DFT results

| Crystal | Space group | System | Theory | Remark | Result |
|---|---|---|---|---|---|
| Ba4AgZn | P4/mmm | Pd substituting for Ag, 11.1% Pd | GGA-PBEsol | - | D(E) averaged from about 0.4 eV below to about 0.4 eV above EF 1.006 states/eV per atom |
| Hf2LaPd9 | P4/mmm | - | HSE06 hybrid DFT | - | D(E) averaged from about 0.4 eV below to about 0.4 eV above EF 0.107 states/eV per atom |
| tetra-auricupride (AuCu) | - | W-on-Cu substitution, sublattice concentration 1/16 | r2SCAN meta-GGA | - | D(E) averaged from about 0.4 eV below to about 0.4 eV above EF 0.351 states/eV per atom |
| HfN2Sc2 | R-3m | Y-on-Sc substitution, sublattice concentration 1/14 | r²SCAN+rVV10+SOC | - | D(E) averaged from about 0.4 eV below to about 0.4 eV above EF 0.526 states/eV per atom |
| ordered ZrW0.5Mo1.5 | R-3m | - | TM | - | D(E) averaged from about 0.4 eV below to about 0.4 eV above EF 0.576 states/eV per atom |
| C2NTe3Y6 | C2/m | - | GGA-PBEsol | - | D(E) averaged from about 0.4 eV below to about 0.4 eV above EF 0.261 states/eV per atom; Hill shear modulus 60.68 GPa; Hill-averaged Young's modulus 150.6 GPa; Poisson's ratio νH in the Hill approximation 0.241; longitudinal sound velocity vl (polycrystalline) 5.331 km s⁻¹; polycrystalline transverse sound velocity 3.115 km s⁻¹ |
| PdSnZr | P6_3/mmc | - | GGA-PBEsol | - | D(E) averaged from about 0.4 eV below to about 0.4 eV above EF 0.625 states/eV per atom |
| PdV | Pnma | - | HSE06 hybrid DFT | - | D(E) averaged from about 0.4 eV below to about 0.4 eV above EF 0.837 states/eV per atom |
| Mg4LaCu | P-62m | Ag substituting for Mg (next to 2 Cu, 2 La and 8 Mg), 1 in 24 | GGA-PBEsol | - | D(E) averaged from about 0.4 eV below to about 0.4 eV above EF 0.660 states/eV per atom |
| Al13Mg3 | Amm2 | neutral vacant Al site (site 7 of 7), 32 atoms per supercell | HSE06 hybrid DFT | doubtful: the k-mesh, or the interpolation on it, may be too coarse | D(E) averaged from about 0.4 eV below to about 0.4 eV above EF 0.320 states/eV per atom |
| AgIn2Sn2 | I4mm | neutral vacant In site (next to 4 Ag, 4 In and 4 Sn), 25 atoms per supercell | GGA-PBEsol | - | D(E) averaged from about 0.4 eV below to about 0.4 eV above EF 0.428 states/eV per atom |
| MnRuFeAl | R3m | - | BLYP | doubtful: the average over energy may be far from the value at the Fermi level itself, and can even change the other way | D(E) averaged from about 0.4 eV below to about 0.4 eV above EF 0.578 states/eV per atom |
| Ge2PtTi6 | P-62m | - | GGA-PBEsol | - | D(E) averaged from about 0.4 eV below to about 0.4 eV above EF 0.972 states/eV per atom |
| ScPd5As | P4/mmm | - | optB88-vdW | - | D(E) averaged from about 0.4 eV below to about 0.4 eV above EF 0.266 states/eV per atom |
| rhombohedral BaBiO3 | - | Ir-on-Bi substitution (site 2 of 2), sublattice concentration 1/8 | GGA-PBEsol | - | D(E) averaged from about 0.4 eV below to about 0.4 eV above EF 0.147 states/eV per atom; spin polarisation in the vicinity of the Fermi level -57.90 %; net spin magnetic moment per cell 2.015 μB; largest local spin magnetic moment μ_spin 0.964 μB |
| CGaV3 | Cmcm | - | r2SCAN meta-GGA | - | D(E) averaged from about 0.4 eV below to about 0.4 eV above EF 0.641 states/eV per atom |
| Ti4GaN2 | Cmcm | O substituting for N, 25% O | DFT-LDA | - | D(E) averaged from about 0.4 eV below to about 0.4 eV above EF 0.525 states/eV per atom |
| BaSb3 | C2/m | P-on-Sb substitution (3-fold site), sublattice concentration 1/24 | N12 | - | D(E) averaged from about 0.4 eV below to about 0.4 eV above EF 0.236 states/eV per atom |
| CN7Zr8 | P4/mmm | - | HISS | - | D(E) averaged from about 0.4 eV below to about 0.4 eV above EF 0.247 states/eV per atom |
| CPbZr2 MAX phase | - | neutral vacant Pb site, 32 atoms per supercell | GGA-PBEsol | - | D(E) averaged from about 0.4 eV below to about 0.4 eV above EF 0.466 states/eV per atom |
| BaCoGa6 | P4/mmm | Ru substituting for Co, 1 in 4 | r2SCAN meta-GGA | - | D(E) averaged from about 0.4 eV below to about 0.4 eV above EF 0.479 states/eV per atom |
| MgZr6Sn | P-6m2 | neutral Zr vacancy (site 2 of 2), 24-atom cell | GGA-PBEsol | - | D(E) averaged from about 0.4 eV below to about 0.4 eV above EF 0.996 states/eV per atom |
| Hf4N5Sc | C2/m | - | r²SCAN+D3(BJ)-ATM | - | D(E) averaged from about 0.4 eV below to about 0.4 eV above EF 0.255 states/eV per atom |
| Mo2S8VW | P3m1 | Br-on-S substitution (site 4 of 8), sublattice concentration 1/24 | r²SCAN+D3(BJ) | - | D(E) averaged from about 0.4 eV below to about 0.4 eV above EF 0.124 states/eV per atom; spin polarisation in the vicinity of the Fermi level -55.25 %; net spin magnetic moment per cell 1.738 μB; largest local spin magnetic moment μ_spin 0.574 μB |